Computed values

Crystal; Space group; Case; Functional; Remark; Result
Ba₂OTe; P3m1; external pressure of 4.5 GPa; DFT (PBE); -; ΔV/V0 -13.88 %
GeBi₂Te₄; -; 2D sheet, uniaxial strain εxx = -1%, x ∥ shortest lattice vector; DFT (PBEsol); doubtful; ionisation energy 4.6 eV
Ba₂LaPO₆; Fm-3m; -; DFT (r2SCAN); -; calculated band-gap energy 4.7 eV
Zr₂CN; R-3m; -; DFT (PBE); -; "average DOS within approximately ±0.2 eV of the Fermi level 0.260 states/eV per atom; avg. Fermi velocity vF 8.048 10⁵ m/s"
HgSiN₂; P3m1; under biaxial strain of -2.4% in the (11-20) plane; DFT (PBE); -; V/N 12 Å^3/atom
Ga₃PAs₂; Imm2; -; DFT (PBEsol); -; maximum distance from As to its first-shell neighbors 2.450 Å
plumbous oxide; -; 2D sheet; RPBE; -; electron affinity χ 2.0 eV
HfSi₂O₆; C2; in the TiSi₂O₆ lattice; DFT (PBE); -; "avg. NN distance rNN 1.662 Å; average nearest-neighbor distance at the 4-coordinate Hf site 1.939 Å"